DFT results

When CdI2-type VCl2 [P-3m1] is calculated with PBE0, the site-resolved spin magnetic moment of V is 2.49 μB.